DFT results

## Sr3PbO4 (space group I-43m, no. 217), start: r²SCAN, carriers: holes
G₀W₀@r2SCAN results
single-shot GW effective mass of holes in the lightest direction: 0.28 mₑ
maximum directional hole effective mass (G₀W₀): 0.28 mₑ
assured DOS mass m_d* for holes from G₀W₀: 0.27 mₑ
hole complexity factor (G0W0): 1.0
assured hole complexity factor (G0W0): 1.0

## HfW2O8 (space group P-3m1), start: r²SCAN, carriers: holes
G₀W₀@r2SCAN results
single-shot GW effective mass of holes in the lightest direction: 3.87 mₑ
maximum directional hole effective mass (G₀W₀): 5.49 mₑ
assured DOS mass m_d* for holes from G₀W₀: 5.71 mₑ
hole complexity factor (G0W0): 5.7
assured hole complexity factor (G0W0): 1.9

## cubic antiperovskite Sr3BiN, start: r²SCAN, carriers: holes
G₀W₀@r2SCAN results
single-shot GW effective mass of holes in the lightest direction: 0.20 mₑ
maximum directional hole effective mass (G₀W₀): 0.20 mₑ
valence-band density of states mass from G₀W₀: 0.30 mₑ
assured DOS mass m_d* for holes from G₀W₀: 0.30 mₑ
hole complexity factor (G0W0): 1.8
assured hole complexity factor (G0W0): 1.8

## Pb2Al2O5 (space group Pbcn, no. 60), start: r²SCAN, carriers: holes
G₀W₀@r2SCAN results
single-shot GW effective mass of holes in the lightest direction: 1.95 mₑ
maximum directional hole effective mass (G₀W₀): 7.49 mₑ
assured DOS mass m_d* for holes from G₀W₀: 3.82 mₑ
hole complexity factor (G0W0): 1.6
assured hole complexity factor (G0W0): 1.6

## SrPb2SeS2 (space group Immm, no. 71), start: r²SCAN, carriers: holes
G₀W₀@r2SCAN results
single-shot GW effective mass of holes in the lightest direction: 0.26 mₑ
maximum directional hole effective mass (G₀W₀): 0.43 mₑ
assured DOS mass m_d* for holes from G₀W₀: 0.43 mₑ
hole complexity factor (G0W0): 3.2
assured hole complexity factor (G0W0): 1.7

## TiSi39C40 (space group Pm, no. 6), start: r²SCAN, carriers: holes
G₀W₀@r2SCAN results
single-shot GW effective mass of holes in the lightest direction: 0.93 mₑ
maximum directional hole effective mass (G₀W₀): 16.65 mₑ
assured DOS mass m_d* for holes from G₀W₀: 1.82 mₑ
hole complexity factor (G0W0): 1.1
assured hole complexity factor (G0W0): 1.1

## InGaAsP (space group Pmm2, no. 25), start: r²SCAN, carriers: holes
G₀W₀@r2SCAN results
single-shot GW effective mass of holes in the lightest direction: 0.12 mₑ
maximum directional hole effective mass (G₀W₀): 1.60 mₑ
assured DOS mass m_d* for holes from G₀W₀: 0.37 mₑ
hole complexity factor (G0W0): 1.5
assured hole complexity factor (G0W0): 1.5